We ran r²SCAN on Hf$_{2}$NiIrH$_{2}$ (P$\bar{1}$) and found that its atomic volume is 12 A^3/atom.

When Li$_{4}$Ca$_{3}$Si$_{2}$N$_{6}$ (C2/m) is calculated with r²SCAN, the atomic volume is 11 A^3/atom.